Calculated properties

double perovskite strontium magnesium tungstate in I4/m, #87, -1% (001) biaxial strain
functional: r2SCAN
strain-induced change in total energy: 1.976 meV/atom
half-trace of the in-plane stress tensor (compression negative): -2.598 GPa

β-bismuth(I) iodide, biaxially strained by +4.5% in the (001) plane, cell otherwise fixed
functional: PBE+D3(BJ)
strain-induced change in total energy: 20.23 meV/atom
half-trace of the in-plane stress tensor (compression negative): 1.605 GPa

ZrO2 in P42/nmc, +1% uniaxial strain along [110], other dimensions held
functional: PBE
strain-induced change in total energy: 1.511 meV/atom
uniaxial stress σ (positive in tension): 4.162 GPa

silicon(IV) oxide in P6_322, #182, +2.4% (10-10) biaxial strain
functional: non-SCC DFTB (tight binding)
strain-induced change in total energy: 10.03 meV/atom
half-trace of the in-plane stress tensor (compression negative): 4.454 GPa

ordered In0.5Ga0.5AlO3 in R3, #146, -1% (0001) biaxial strain
functional: PBE
strain-induced change in total energy: 3.064 meV/atom
half-trace of the in-plane stress tensor (compression negative): -4.587 GPa

GeSiSn in P3m1, #156, -2.4% uniaxial strain parallel to [0001]
functional: GFN1-xTB (tight binding)
strain-induced change in total energy: 4.349 meV/atom
uniaxial stress σ (positive in tension): -2.093 GPa

ordered Hf0.75Ti0.25N in Pm-3m, #221, +1.5% strain along the [111] axis, no transverse cell relaxation
functional: r2SCAN
remark: doubtful
strain-induced change in total energy: 3.277 meV/atom

O5TiW in Pmc2_1, #26, +1% (001) biaxial strain
functional: PBE
strain-induced change in total energy: 0.294 meV/atom
half-trace of the in-plane stress tensor (compression negative): 0.561 GPa

HfO5W in Pmn2_1, #31, -2.4% uniaxial strain parallel to [100]
functional: PBE
strain-induced change in total energy: 6.487 meV/atom
uniaxial stress σ (positive in tension): -5.764 GPa

C3NbTa2 in C2/m, #12, +2.4% strain along the [001] axis, no transverse cell relaxation
functional: PET-OMat-S (machine-learned potential)
strain-induced change in total energy: 10.11 meV/atom
uniaxial stress σ (positive in tension): 11.71 GPa

ordered Si0.5Ge0.5 in P-6m2, #187, +0.8% (0001) biaxial strain
functional: Tersoff (force field)
strain-induced change in total energy: 1.683 meV/atom
half-trace of the in-plane stress tensor (compression negative): 1.565 GPa

D022 niobium trialuminide, +1.2% uniaxial strain parallel to [001]
functional: SevenNet-0 (machine-learned potential)
strain-induced change in total energy: 0.955 meV/atom
uniaxial stress σ (positive in tension): 1.624 GPa